| Compound | Case | Theory | Remark | Result |
|---|---|---|---|---|
| gaseous PI | name: phosphorus monoiodide | CCSD(T)//ωB97X-D3(BJ) | not checked against measurements | vertical ionization energy 8.58 eV; adiabatic ionization energy 8.58 eV; vertical first electron affinity 1.30 eV; adiabatic electron affinity (EA_a) 1.43 eV; anion vertical detachment energy 1.46 eV |
| gaseous BO | name: boron monoxide | r2SCAN-D4//ωB97X-D3(BJ) | not checked against measurements | vertical ionization energy 13.28 eV; adiabatic ionization energy 13.28 eV; vertical first electron affinity 2.25 eV; anion vertical detachment energy 2.33 eV |
| gaseous Pd(OAc) | name: (acetato)palladium | CCSD(T)//ωB97X-D3(BJ) | not checked against measurements; lacks the spin-orbit correction | vertical ionization energy 9.03 eV; vertical first electron affinity 0.90 eV |
| gaseous ZnH(vinyl) | name: hydrido(vinyl)zinc | r2SCAN-D4//ωB97X-D3(BJ) | not checked against measurements | vertical ionization energy 9.69 eV; adiabatic ionization energy 9.01 eV |